Calculated properties

At the optB88-vdW//rev-vdW-DF2 level, adsorbed cyclo-C(CH2CH3)CH2CH2CH2CH2CH2 on the (0001) surface of ruthenium (remark: the same calculation in rev-vdW-DF2 missed its lab check) shows a reaction energy of formation from gaseous CH4 and gaseous H2 of 4.80 eV.

At the optB88-vdW//rev-vdW-DF2 level, CHCNH adsorbed on the Rh(111) surface (remark: the same calculation in rev-vdW-DF2 missed its lab check) shows a ΔE_form with CH4, NH3 and H2 gases as the energy reference of 2.65 eV.

At the r2SCAN+rVV10//rev-vdW-DF2 level, SiHOCH(CH2N(CH3)2)(CH3) adsorbed on Ni/Si-terminated NiSi(111) (remark: the same calculation in rev-vdW-DF2 missed its lab check; the surface itself rearranges) shows a formation energy relative to CH4(g), NH3(g), H2O(g), SiH4(g) and H2(g) of 2.56 eV.

According to rev-vdW-DF2, SiH2 bound to the Si-terminated (210) face of HfSi (unit cell with b < c < a) (remark: this method missed its lab check) has a reaction energy of formation from gaseous SiH4 and gaseous H2 of -0.74 eV.